crystal, space group, case, method, computed Eg [eV]
C2I4O2Pt2, C2/c, pressure: 4 GPa, DD-r2SCANH, 2.38